Within transition-state theory on optB88-vdW//r²SCAN+rVV10, H2 adsorbed on a full inhibitor layer of aniline (bound by aniline → C6H6N* + H*; 1.4 per nm²) on dehydrated a-SiO2 (1.4 free OH nm⁻², strained and exposed Si) (1.45 nm² cell) (remark: r2SCAN+rVV10 missed its lab check on layers' densities and losses; one patch of a glass that a learned potential made; the slab has a lower form) is found to have a log10 k_des (k_des in s⁻¹) for desorption of the intact molecule at 250 °C of 13.0, a log10 k_des (k_des in s⁻¹) for desorption of the intact molecule at 350 °C of 13.0 and a log10 k_des (k_des in s⁻¹) for desorption of the intact molecule at 450 °C of 13.0.
The reaction Hf(NMe2)4 → C8H23HfN4* + H* (by C-H scission; Hf(NMe2)4 = tetrakis(dimethylamido)hafnium) at a full inhibitor layer of butanethiol (bound by BuSH → C4H9S* + ½ H2; 5.9 per nm²), less one molecule per cell, on Cu(100) (clean surface) (1.01 nm² cell) was studied in rev-vdW-DF2//r²SCAN+rVV10 (remark: not checked against measurements; a product has no bond to the surface, and might desorb; the reference layer relaxed to a lower form), where its reaction energy from the separated reactants to the adsorbed products equals 0.90 eV.
Within transition-state theory on rev-vdW-DF2//r²SCAN+rVV10, the reaction [C5HF6O2]* + Mo(CO)6 → [C5HF6O2]Mo(CO)5* + CO at a full inhibitor layer of hexafluoroacetylacetone (enol) (bound by Hhfac → C5HO2F6* + ½ H2; 2.8 per nm²) on TiN(100) (clean surface) (1.78 nm² cell, gas at 10 Pa) (remark: not checked against measurements; from a constrained structure, not a true saddle; its electronic state is in doubt; with estimated vibrations) is found to have an Arrhenius parameter E_a for the rate constant from the adsorbed state at 250 °C of 5.22 eV and a base-10 logarithm of the unimolecular rate constant from the adsorbed state in s⁻¹ at 250 °C of -39.7.
Within transition-state theory on rev-vdW-DF2//r²SCAN+rVV10, the reaction Mo(CO)6 → Mo(CO)5* + CO at a full inhibitor layer of octylphosphonic acid (bound by OctPO3H2 → OctPO3H2*; 4.5 per nm²) on a-Al2O3 (7.2 OH/nm²) (1.11 nm² cell, gas at 10 Pa) (remark: not checked against measurements; a structure isn't fully relaxed; from a constrained structure, not a true saddle; one patch of a glass that a learned potential made; the reference layer relaxed to a lower form; the slab has a lower form; with estimated vibrations) is found to have a base-10 logarithm of the unimolecular rate constant from the adsorbed state in s⁻¹ at 250 °C of -55.3.
The reaction [C4H9O3P]* + MoCl5 → Cl* + [C4H9O3P]MoCl4* at a full inhibitor layer of butylphosphonic acid (bound by BuPO3H2 → PC4H10O3* + H*; 2.8 per nm²), less one molecule per cell, on wurtzite CoO(0001) with 5.7 bridging OH per nm² (a model of native cobalt oxide) (1.40 nm² cell, gas at 10 Pa) was studied in transition-state theory on optB88-vdW//r²SCAN+rVV10 (remark: not checked against measurements; a lower path may exist; from a constrained structure, not a true saddle; its electronic state is in doubt; the reference layer relaxed to a lower form; the top may be a constrained point on the way into the layer; this method nearly closes the oxide's gap; with estimated vibrations), where its base-10 logarithm of the unimolecular rate constant from the adsorbed state in s⁻¹ at 400 °C equals 4.7.
Within transition-state theory on rev-vdW-DF2//r²SCAN+rVV10, the reaction Mo(MeCp)(CO)2(NO) → O* + C8H7MoNO2* (Mo(MeCp)(CO)2(NO) = dicarbonyl(methylcyclopentadienyl)(nitrosyl)molybdenum) at a full inhibitor layer of aniline (bound by aniline → C6H6N* + ½ H2; 2.6 per nm²) on bare Mo(110) (1.54 nm² cell, gas at 10 Pa) (remark: not checked against measurements; a spectator ligand has slipped on or left its metal; other bonds change too; the inhibitors move aside, over an unknown barrier; with estimated vibrations) is found to have a log10(k_rev/s⁻¹) at 250 °C of 2.0.
MoCl5 adsorbed on fully H-covered 4H-SiC(0001) with one adatom on each top Si site (0.98 nm² cell) was studied in transition-state theory on optB88-vdW//r²SCAN+rVV10 (remark: not checked against measurements; on the hexagonally stacked one of this polytype's two terraces), where its log10 k_des (k_des in s⁻¹) for desorption of the intact molecule at 150 °C equals 12.0 and its log10 k_des (k_des in s⁻¹) for desorption of the intact molecule at 250 °C equals 12.9.
The reaction [C5HF6O2]* + HfCl4 → Cl* + [C5HF6O2]HfCl3* at a full inhibitor layer of hexafluoroacetylacetone (enol) (bound by Hhfac + OH* → C5HO2F6* + H2O; 2.5 per nm²), less one molecule per cell, on a-HfO2 (6.7 OH/nm²) (1.19 nm² cell) was studied in optB88-vdW//r²SCAN+rVV10 (remark: not checked against measurements; in the adsorbed product the ligand only bridges to the surface; one patch of a glass that a learned potential made; the reference layer relaxed to a lower form), where its reaction energy from the separated reactants to the adsorbed products equals -1.23 eV.
Within RPBE//r²SCAN+rVV10, the reaction C6H9* + H2 → BuCCH + H* at a full inhibitor layer of 1-hexyne (bound by BuCCH → C6H9* + ½ H2; 5.4 per nm²) on W(110) (clean surface) (1.48 nm² cell) (remark: r2SCAN+rVV10 missed its lab check on layers' densities and losses; a barrierless path may exist; a higher saddle may lie on the way; a lower path may exist; the saddle may be that of another motion) is found to have an E_TS − E_IS, with the adsorbed state as initial state (IS) of 0.57 eV, a TS energy relative to separated reactants of 0.88 eV and a largest barrier from a minimum on the path itself of 1.19 eV.
Within transition-state theory on rev-vdW-DF2//r²SCAN+rVV10, the reaction Cl* + Hf(NEtMe)4 → NEtMe* + HfCl(NEtMe)3 (Hf(NEtMe)4 = tetrakis(ethylmethylamido)hafnium) on Si(100) (2×1) reconstructed surface with every dimer atom capped by one Cl (1.18 nm² cell, gas at 10 Pa) (remark: this method missed its lab check on sticking probabilities; a lower path may exist; an electron probably moves on adsorption; crowded by its periodic images) is found to have a log10(net TOF / s⁻¹) at 150 °C, without competing reactions of -13.8, a log10(net TOF / s⁻¹) at 250 °C, without competing reactions of -12.2, a log10(net TOF / s⁻¹) at 350 °C, without competing reactions of -11.0 and a log10(net TOF / s⁻¹) at 450 °C, without competing reactions of -10.1.
Within optB88-vdW//r²SCAN+rVV10, the reaction Ta(NMe2)5 → Ta(NMe2)4* + NMe2* (Ta(NMe2)5 = pentakis(dimethylamido)tantalum) at a full inhibitor layer of bis(dimethylamino)dimethylsilane (bound by SiMe2(NMe2)2 → SiC6H17N2* + ½ H2; 1.9 per nm²), less one molecule per cell, on Ru(0001) (clean surface) (1.57 nm² cell) (remark: not checked against measurements; the inhibitors move aside, over an unknown barrier; the top may be a constrained point on the way into the layer) is found to have a TS energy relative to separated reactants of 0.43 eV and an increase in TS energy caused by the inhibitor, relative to the uninhibited surface, each at its best site of 1.97 eV.
The reaction O-H* + MoOCl4 → O-MoCl4(OH)* on rutile SnO2(110), hydroxylated (terminal OH: 4.7 nm⁻², bridging OH: 4.7 nm⁻²) (1.29 nm² cell, gas at 10 Pa) was studied in transition-state theory on r²SCAN+rVV10 (remark: this method missed its lab check on sticking probabilities; a lower, reacted state exists; includes a surface proton's move; other bonds change too; sensitive to the slab's thickness; the saddle may be that of another motion; with estimated vibrations), where its log₁₀ of the Arrhenius prefactor for the surface reaction starting from the adsorbed state, in s⁻¹, at 250 °C equals 12.6 and its base-10 logarithm of the unimolecular rate constant from the adsorbed state in s⁻¹ at 250 °C equals 4.6.
The reaction Ru(dmpd)* + H2 → RuH* + Hdmpd on amorphous TiO2 with 4.1 OH/nm² after O-H* + Ru(dmpd)2 → O-Ru(dmpd)* + Hdmpd (1.46 nm² cell, gas at 10 Pa) was studied in transition-state theory on rev-vdW-DF2//r²SCAN+rVV10 (remark: not checked against measurements; one patch of a glass that a learned potential made; the precursor's own reaction is doubtful; with estimated vibrations), where its base-10 logarithm of the unimolecular rate constant from the adsorbed state in s⁻¹ at 250 °C equals 10.4.
Within transition-state theory on ωB97M-V//r²SCAN+rVV10, the reaction GeCl4 → GeCl3* + Cl* on Si0.5Ge0.5(100)-(2×1):H (1 H per dimer atom) (1.22 nm² cell, gas at 10 Pa) (remark: r2SCAN+rVV10 missed its lab check on sticking probabilities; one random arrangement of the alloy; other bonds change too; with estimated vibrations) is found to have a base-10 logarithm of the unimolecular rate constant from the adsorbed state in s⁻¹ at 250 °C of -6.1.
The reaction [C8H17O3P]H* + Ru(EtCp)2 → [C8H17O3P]Ru(EtCp)* + EtCpH (Ru(EtCp)2 = bis(ethylcyclopentadienyl)ruthenium) at a full inhibitor layer of octylphosphonic acid (bound by OctPO3H2 + NH2* → PC8H18O3* + NH3; 4.3 per nm²), less one molecule per cell, on NH2/NH-terminated amorphous Si3N4 (4.3 NH2/nm², 4.3 NH/nm²) (1.16 nm² cell) was studied in r²SCAN+rVV10 (remark: not checked against measurements; its edge-sharing tetrahedra may be unusually reactive; one patch of a glass that a learned potential made; the reference layer relaxed to a lower form; the slab has a lower form), where its reaction energy from the separated reactants to the adsorbed products equals 0.96 eV.
The reaction Hf(MeCp)2Me2 → C14H19Hf* + H* (by C-H scission; Hf(MeCp)2Me2 = dimethylbis(methylcyclopentadienyl)hafnium) on amorphous MoO3 with 4.1 × 10¹⁴ OH/cm² (model of Mo native oxide) (1.46 nm² cell, gas at 10 Pa) was studied in transition-state theory on r²SCAN+rVV10 (remark: this method missed its lab check on sticking probabilities; a higher saddle may lie on the way; an unconfirmed saddle; an upper limit; one patch of a glass that a learned potential made; with estimated vibrations), where its log₁₀ of the Arrhenius prefactor for the surface reaction starting from the adsorbed state, in s⁻¹, at 250 °C equals 12.0 and its base-10 logarithm of the unimolecular rate constant from the adsorbed state in s⁻¹ at 250 °C equals -5.1.
The reaction Mo(NMe2)3* + H2 → MoH(NMe2)2* + HNMe2 (with further changes of bonds) on hydroxylated monoclinic ZrO2(-111), with 4.5 bridging OH per nm², carrying the product of O-H* + Mo(NMe2)4 → O-Mo(NMe2)3* + HNMe2 (1.33 nm² cell, gas at 10 Pa) was studied in transition-state theory on rev-vdW-DF2//r²SCAN+rVV10 (remark: not checked against measurements; a barrierless path may exist; the precursor's own reaction is doubtful), where its log10 of the reaction probability per surface collision at 250 °C equals -11.4.
Within transition-state theory on r²SCAN+rVV10, the reaction MoF6 → MoF5* + F* on clean CoSi2(111) terminated by a Si-Co-Si trilayer (1.10 nm² cell, gas at 10 Pa) (remark: this method missed its lab check on sticking probabilities; a higher saddle may lie on the way; a lower path may exist; a structure isn't fully relaxed; other bonds change too; the saddle covers only part of the step; the saddle may be that of another motion) is found to have a log10(k_rev/s⁻¹) at 250 °C of 4.2.
Within transition-state theory on optB88-vdW//r²SCAN+rVV10, Mo(CO)6 adsorbed on Ge(100)-(2×1), with one H on each dimer atom (1.28 nm² cell, gas at 10 Pa) (remark: not checked against measurements) is found to have a log₁₀ of the equilibrium fractional surface coverage of the undissociated molecule at 250 °C, reactions excluded of -8.3.
The reaction [C6H6N]H* + HfCl4 → [C6H6N]HfCl3* + HCl at a full inhibitor layer of aniline (bound by aniline → aniline*; 1.8 per nm²) on Pt(111) (clean surface) (1.67 nm² cell, gas at 10 Pa) was studied in transition-state theory on optB88-vdW//r²SCAN+rVV10 (remark: not checked against measurements; no saddle was found; the products lie above the transition state; with estimated vibrations), where its log10(net TOF / s⁻¹) at 150 °C, without competing reactions equals -7.6.
The reaction N-H* + Mo(PhEt)2 → N-Mo(PhEt)(PhEt·H)* (Mo(PhEt)2 = bis(ethylbenzene)molybdenum) on amorphous Si2N2O with 1.7 NH2, 3.4 OH and 3.4 NH per nm² (1.18 nm² cell, gas at 10 Pa) was studied in transition-state theory on rev-vdW-DF2//r²SCAN+rVV10 (remark: this method missed its lab check on sticking probabilities; a lower path may exist; crowded by its periodic images; its edge-sharing tetrahedra may be unusually reactive; one patch of a glass that a learned potential made; the slab has a lower form; with estimated vibrations), where its base-10 logarithm of the unimolecular rate constant from the adsorbed state in s⁻¹ at 250 °C equals -8.2.
Within r²SCAN+rVV10, the reaction Ru(dmpd)* + H2 → RuH* + Hdmpd on Cu2O(100) with 5.6 bridging OH per nm² (a model of copper's native oxide), carrying the product of O-H* + Ru(dmpd)2 → O-Ru(dmpd)* + Hdmpd (1.43 nm² cell) (remark: not checked against measurements; a spin crossing wasn't calculated; the precursor's own reaction is doubtful; the reference surface relaxed to a lower form) is found to have a TS energy relative to separated reactants of -0.06 eV.